Simulation summary

HgZnTe2 in P3m1 | r2SCAN meta-GGA | strong-absorption edge at α = 10 × 10⁴ cm⁻¹: 2.100 eV | power reflection coefficient at 589 nm: 31.11 % | real refractive index (589 nm): 3.453 | k (589 nm): 0.471 | real refractive index (193 nm): 1.383 | k (193 nm): 2.221
K2TiBr4I2 in C2/m, at 6 GPa | GGA-PBEsol | strong-absorption edge at α = 10 × 10⁴ cm⁻¹: 1.181 eV | power reflection coefficient at 589 nm: 24.87 % | real refractive index (589 nm): 2.027 | k (589 nm): 1.276 | real refractive index (193 nm): 2.401 | k (193 nm): 0.682
tetragonal cesium strontium bromide in P4/mbm, tetragonal | GGA-PBEsol | strong-absorption edge at α = 10 × 10⁴ cm⁻¹: 5.308 eV | power reflection coefficient at 589 nm: 8.952 % | real refractive index (589 nm): 1.854 | k (589 nm): 0.000 | real refractive index (193 nm): 2.208 | k (193 nm): 1.269
rhombohedral Ag2HfSeO6 in R3, rhombohedral, in the unit cell of Ag2HfTeO6 | r²SCANh | strong-absorption edge at α = 10 × 10⁴ cm⁻¹: 3.038 eV | power reflection coefficient at 589 nm: 14.91 % | real refractive index (589 nm): 2.248 | k (589 nm): 0.134 | real refractive index (193 nm): 2.127 | k (193 nm): 0.464
rhombohedral Sc6TeO12 in R-3, rhombohedral | HSE06 hybrid DFT | strong-absorption edge at α = 10 × 10⁴ cm⁻¹: 6.581 eV | power reflection coefficient at 589 nm: 10.47 % | real refractive index (589 nm): 1.957 | k (589 nm): 0.000 | real refractive index (193 nm): 2.484
tetragonal Al4As3Sb in P-4m2, tetragonal | GGA-PBEsol | strong-absorption edge at α = 10 × 10⁴ cm⁻¹: 2.376 eV | power reflection coefficient at 589 nm: 35.95 % | real refractive index (589 nm): 3.977 | k (589 nm): 0.258 | real refractive index (193 nm): 1.022 | k (193 nm): 2.472
trigonal In3Al3Sb2As4 in P3m1, trigonal | HSE06 hybrid DFT | strong-absorption edge at α = 10 × 10⁴ cm⁻¹: 2.406 eV | power reflection coefficient at 589 nm: 32.78 % | real refractive index (589 nm): 3.656 | k (589 nm): 0.278 | real refractive index (193 nm): 1.277 | k (193 nm): 2.591
tetragonal TlAlPo2 in I4/mcm, tetragonal, (001) plane strained biaxially by +3% | r2SCAN meta-GGA | strong-absorption edge at α = 10 × 10⁴ cm⁻¹: 1.740 eV | power reflection coefficient at 589 nm: 37.69 % | real refractive index (589 nm): 4.042 | k (589 nm): 0.724 | real refractive index (193 nm): 1.174 | k (193 nm): 2.226
orthorhombic lead cadmium selenide (Pb3CdSe4) in Amm2, orthorhombic | evGW0@PBEsol | strong-absorption edge at α = 10 × 10⁴ cm⁻¹: 1.806 eV | power reflection coefficient at 589 nm: 47.13 % | real refractive index (589 nm): 5.015 | real refractive index (193 nm): 1.033 | k (193 nm): 1.793
monoclinic Ga6As3P2Sb in Cm, monoclinic | TASK | strong-absorption edge at α = 10 × 10⁴ cm⁻¹: 2.050 eV | power reflection coefficient at 589 nm: 36.74 % | real refractive index (589 nm): 4.006 | k (589 nm): 0.520 | real refractive index (193 nm): 1.673 | k (193 nm): 2.780
monoclinic Ca2CdO2I2 in C2/m, monoclinic | HSE06 hybrid DFT | strong-absorption edge at α = 10 × 10⁴ cm⁻¹: 4.661 eV | power reflection coefficient at 589 nm: 12.81 % | real refractive index (589 nm): 2.115 | k (589 nm): 0.000 | real refractive index (193 nm): 2.719 | k (193 nm): 1.104
orthorhombic cesium lead tribromide in Pnma, orthorhombic, -1.6% uniaxial deformation along [010] | GGA-PBEsol | strong-absorption edge at α = 10 × 10⁴ cm⁻¹: 3.670 eV | power reflection coefficient at 589 nm: 15.70 % | real refractive index (589 nm): 2.313 | k (589 nm): 0.000 | real refractive index (193 nm): 1.132 | k (193 nm): 0.850
hexagonal magnesium indium oxide (Mg2In2O5) in P63/mmc, hexagonal | SCAN | strong-absorption edge at α = 10 × 10⁴ cm⁻¹: 3.494 eV | power reflection coefficient at 589 nm: 11.51 % | real refractive index (589 nm): 2.027 | k (589 nm): 0.003 | real refractive index (193 nm): 1.967 | k (193 nm): 0.502
hexagonal ZnSnSSe in P63mc, hexagonal | r²SCAN+rVV10 | strong-absorption edge at α = 10 × 10⁴ cm⁻¹: 2.140 eV | power reflection coefficient at 589 nm: 29.52 % | real refractive index (589 nm): 3.322 | k (589 nm): 0.418 | real refractive index (193 nm): 1.834 | k (193 nm): 1.869
tetragonal Pb2Zn2SeTe3 in P-4m2, tetragonal | EV93 | strong-absorption edge at α = 10 × 10⁴ cm⁻¹: 1.738 eV | power reflection coefficient at 589 nm: 36.69 % | real refractive index (589 nm): 3.855 | k (589 nm): 0.886 | real refractive index (193 nm): 1.437 | k (193 nm): 1.743
monoclinic magnesium diarsenate in C2/m, monoclinic, in the unit cell of Mg2Ta2O7 | r2SCAN meta-GGA | strong-absorption edge at α = 10 × 10⁴ cm⁻¹: 4.567 eV | power reflection coefficient at 589 nm: 8.100 % | real refractive index (589 nm): 1.796 | k (589 nm): 0.000 | real refractive index (193 nm): 1.817 | k (193 nm): 0.414